Computed values

We ran DFT (PBEsol) on Sc2Al3Ge (R-3m) and found that its elastic constant C33 is 183.0 GPa, its elastic constant C44 is 76.27 GPa, its Drude plasma energy (mean over directions) is 3.043 eV, its Drude plasma energy (along c) is 2.890 eV, its resistivity times mean free path, ρλ (mean over directions) is 24.18 10⁻¹⁶ Ω m² and its resistivity times mean free path, ρλ (in the basal plane) is 23.31 10⁻¹⁶ Ω m².
When tetragonal Ta$_2$W$_2$Nb (I4mm, #107) is calculated with DFT (PBEsol), the elastic constant C33 is 355.4 GPa, the elastic constant C44 is 54.50 GPa, the Poisson's ratio (Hill average) is 0.374, the longitudinal speed of sound in a polycrystal is 4.496 km/s, the transverse speed of sound in a polycrystal is 2.017 km/s and the elastic Debye temperature is 264.9 K.
When rhombohedral BaRuAs$_2$ (R-3m, #166) is calculated with DFT (PBEsol), the elastic constant C33 is 105.3 GPa, the elastic constant C44 is 43.19 GPa, the Drude plasma energy (mean over directions) is 3.375 eV, the Drude plasma energy (in the basal plane) is 3.957 eV, the Drude plasma energy (along c) is 1.689 eV and the resistivity times mean free path, ρλ (mean over directions) is 20.72 10⁻¹⁶ Ω m².
When CaZn2Cu4 (I4/mmm) is calculated with DFT (PBEsol), the elastic constant C33 is 186.5 GPa, the elastic constant C44 is 29.28 GPa, the Poisson's ratio (Hill average) is 0.336, the longitudinal speed of sound in a polycrystal is 4.578 km/s, the transverse speed of sound in a polycrystal is 2.275 km/s and the elastic Debye temperature is 312.9 K.